With r²SCAN+rVV10, we obtain for C9H11AlO2Se in P-1 a mean net atomic charge of Al from Bader analysis of 2.46 e, a mean net atomic charge of H from Bader analysis of 0.03 e, a mean net atomic charge of C from Bader analysis of -0.04 e, a mean net atomic charge of O from Bader analysis of -1.39 e and a mean net atomic charge of Se from Bader analysis of 0.36 e.
Calculations on CsV3Br12 in R3c with r²SCAN+U+rVV10 yield a mean net atomic charge of Cs from Bader analysis of 0.86 e, a mean net atomic charge of V from Bader analysis of 1.64 e and a mean net atomic charge of Br from Bader analysis of -0.48 e.
With r²SCAN+rVV10, we obtain for Sr4BiSbN in Cmcm a mean net atomic charge of Sr from Bader analysis of 1.38 e, a mean net atomic charge of Bi from Bader analysis of -1.82 e, a mean net atomic charge of Sb from Bader analysis of -1.90 e and a mean net atomic charge of N from Bader analysis of -1.80 e.
With DFT-r2SCAN, we obtain for Ba2YbRuO6 in Fm-3m a mean net atomic charge of Ba from Bader analysis of 1.58 e, a mean net atomic charge of Yb from Bader analysis of 2.11 e, a mean net atomic charge of Ru from Bader analysis of 2.13 e and a mean net atomic charge of O from Bader analysis of -1.24 e.
With DFT-r2SCAN, we obtain for Fe4Rh in C2/m a mean net atomic charge of Fe from Bader analysis of 0.17 e and a mean net atomic charge of Rh from Bader analysis of -0.70 e.
Calculations on InGaTe3 in Cc with r²SCAN+rVV10 yield a mean net atomic charge of In from Bader analysis of 0.79 e, a mean net atomic charge of Ga from Bader analysis of 0.67 e and a mean net atomic charge of Te from Bader analysis of -0.49 e.
With DFT-r2SCAN, we obtain for Ir2Al2Si in P-3m1 a mean net atomic charge of Ir from Bader analysis of -2.68 e, a mean net atomic charge of Al from Bader analysis of 2.14 e and a mean net atomic charge of Si from Bader analysis of 1.08 e.
With DFT-r2SCAN, we obtain for RaCa2(CO3)2F2 in Cmcm a mean net atomic charge of Ra from Bader analysis of 1.75 e, a mean net atomic charge of Ca from Bader analysis of 1.66 e, a mean net atomic charge of C from Bader analysis of 2.33 e, a mean net atomic charge of O from Bader analysis of -1.34 e and a mean net atomic charge of F from Bader analysis of -0.85 e.
With r²SCAN+U+rVV10, we obtain for TlSrMnBr5 in C2/c a mean net atomic charge of Tl from Bader analysis of 0.74 e, a mean net atomic charge of Sr from Bader analysis of 1.59 e, a mean net atomic charge of Mn from Bader analysis of 1.32 e and a mean net atomic charge of Br from Bader analysis of -0.73 e.
With DFT-r2SCAN, we obtain for Y2IrGe2 in P4/mbm a mean net atomic charge of Y from Bader analysis of 1.58 e, a mean net atomic charge of Ir from Bader analysis of -1.38 e and a mean net atomic charge of Ge from Bader analysis of -0.89 e.
Calculations on Tl2PdF8 in C2/m with DFT-r2SCAN yield a mean net atomic charge of Tl from Bader analysis of 1.96 e, a mean net atomic charge of Pd from Bader analysis of 1.41 e and a mean net atomic charge of F from Bader analysis of -0.67 e.
Calculations on Ta2CAs in P63/mmc with DFT-r2SCAN yield a mean net atomic charge of Ta from Bader analysis of 1.61 e, a mean net atomic charge of C from Bader analysis of -2.01 e and a mean net atomic charge of As from Bader analysis of -1.21 e.
Calculations on Rb4CuCd3F12 in I4/mmm with r²SCAN+U yield a mean net atomic charge of Rb from Bader analysis of 0.91 e, a mean net atomic charge of Cu from Bader analysis of 1.46 e, a mean net atomic charge of Cd from Bader analysis of 1.49 e and a mean net atomic charge of F from Bader analysis of -0.80 e.
Calculations on LaHfSn3 in P63/mmc with DFT-r2SCAN yield a mean net atomic charge of La from Bader analysis of 1.52 e, a mean net atomic charge of Hf from Bader analysis of 1.13 e and a mean net atomic charge of Sn from Bader analysis of -0.88 e.
Calculations on uranyl oxide (UO3) in P212121 with DFT-r2SCAN yield a mean net atomic charge of U from Bader analysis of 3.06 e and a mean net atomic charge of O from Bader analysis of -1.02 e.
With DFT-r2SCAN, we obtain for ZrNi6Si4 in P-6m2 a mean net atomic charge of Zr from Bader analysis of 1.70 e, a mean net atomic charge of Ni from Bader analysis of -0.44 e and a mean net atomic charge of Si from Bader analysis of 0.24 e.
With r²SCAN+rVV10, we obtain for Rb4Zr3Te16 in C2/c a mean net atomic charge of Rb from Bader analysis of 0.81 e, a mean net atomic charge of Zr from Bader analysis of 1.71 e and a mean net atomic charge of Te from Bader analysis of -0.52 e.
With r²SCAN+rVV10, we obtain for NH4Gd(C2O4)2·H2O in P2/c a mean net atomic charge of N from Bader analysis of -1.18 e, a mean net atomic charge of H from Bader analysis of 0.55 e, a mean net atomic charge of Gd from Bader analysis of 2.28 e, a mean net atomic charge of C from Bader analysis of 1.75 e and a mean net atomic charge of O from Bader analysis of -1.27 e.
Calculations on Na3Ca2BiO6 in Fddd with DFT-r2SCAN yield a mean net atomic charge of Na from Bader analysis of 0.86 e, a mean net atomic charge of Ca from Bader analysis of 1.56 e, a mean net atomic charge of Bi from Bader analysis of 2.46 e and a mean net atomic charge of O from Bader analysis of -1.36 e.
With DFT-r2SCAN, we obtain for NaCm(CO3)2 in Pmc21 a mean net atomic charge of Na from Bader analysis of 0.90 e, an average QTAIM charge on Cm of 2.27 e, a mean net atomic charge of C from Bader analysis of 2.36 e and a mean net atomic charge of O from Bader analysis of -1.31 e.
Calculations on CeS3 in Cmcm with r²SCAN+rVV10 yield a mean net atomic charge of Ce from Bader analysis of 1.92 e and a mean net atomic charge of S from Bader analysis of -0.64 e.
With DFT-r2SCAN, we obtain for Y4RuBi in C2/c a mean net atomic charge of Y from Bader analysis of 1.22 e, a mean net atomic charge of Ru from Bader analysis of -2.80 e and a mean net atomic charge of Bi from Bader analysis of -2.06 e.
With DFT-r2SCAN, we obtain for Mg6IrPd2 in P-3m1 a mean net atomic charge of Mg from Bader analysis of 1.48 e, a mean net atomic charge of Ir from Bader analysis of -2.67 e and a mean net atomic charge of Pd from Bader analysis of -3.09 e.
With DFT-r2SCAN, we obtain for CaLaMg2In2 in P-3m1 a mean net atomic charge of Ca from Bader analysis of 1.33 e, a mean net atomic charge of La from Bader analysis of 1.17 e, a mean net atomic charge of Mg from Bader analysis of 1.18 e and a mean net atomic charge of In from Bader analysis of -2.43 e.
With DFT-r2SCAN, we obtain for BiMg2IrO8 in Cmmm a mean net atomic charge of Bi from Bader analysis of 2.56 e, a mean net atomic charge of Mg from Bader analysis of 1.77 e, a mean net atomic charge of Ir from Bader analysis of 2.47 e and a mean net atomic charge of O from Bader analysis of -1.07 e.
With DFT-r2SCAN, we obtain for Ac(CN2)F in P21/m a mean net atomic charge of Ac from Bader analysis of 2.38 e, a mean net atomic charge of C from Bader analysis of 1.74 e, a mean net atomic charge of N from Bader analysis of -1.64 e and a mean net atomic charge of F from Bader analysis of -0.84 e.
With DFT-r2SCAN, we obtain for Mo2Pd5Pt5 in C2/m a mean net atomic charge of Mo from Bader analysis of 1.23 e, a mean net atomic charge of Pd from Bader analysis of -0.08 e and a mean net atomic charge of Pt from Bader analysis of -0.41 e.
With DFT-r2SCAN, we obtain for Lu2Sc3S6 in C2/m a mean net atomic charge of Lu from Bader analysis of 1.85 e, a mean net atomic charge of Sc from Bader analysis of 1.71 e and a mean net atomic charge of S from Bader analysis of -1.47 e.
With DFT-r2SCAN, we obtain for Mo2Ni3Pt3 in Immm a mean net atomic charge of Mo from Bader analysis of 0.72 e, a mean net atomic charge of Ni from Bader analysis of 0.18 e and a mean net atomic charge of Pt from Bader analysis of -0.66 e.
Calculations on Ra4LuIr3O12 in R-3m with DFT-r2SCAN yield a mean net atomic charge of Ra from Bader analysis of 1.65 e, a mean net atomic charge of Lu from Bader analysis of 2.17 e, a mean net atomic charge of Ir from Bader analysis of 1.73 e and a mean net atomic charge of O from Bader analysis of -1.16 e.
With r²SCAN+rVV10, we obtain for RbCe2AgSe4 in Cmcm a mean net atomic charge of Rb from Bader analysis of 0.81 e, a mean net atomic charge of Ag from Bader analysis of 0.17 e, a mean net atomic charge of Ce from Bader analysis of 1.80 e and a mean net atomic charge of Se from Bader analysis of -1.15 e.
With DFT-r2SCAN, we obtain for LaY2Sn in Cmcm a mean net atomic charge of La from Bader analysis of 1.26 e and a mean net atomic charge of Sn from Bader analysis of -2.26 e.